Calculated properties

CsRbMo3Tc3Sb3Se3 (space group P2_1/m) by LDA -> calculated electronic band gap 0.09 eV